an N dangling bond (backed by two Al and one Ga) near the interface of SiO2 on the polar faces of Al0.25Ga0.75N (0.8 Å into the Al0.25Ga0.75N from interface 2, the N face, (000-1), of Al0.25Ga0.75N against SiO2, total charge +1, reaction: N-H + H on an anion → bare N + H2) was studied in DFT-r2SCAN (remark: one path at one site in one model; not checked against measurements), where its initial state energy (E_IS) with respect to the isolated neutral DB, gaseous H2 and a hole at the Al0.25Ga0.75N valence band edge equals -4.33 eV.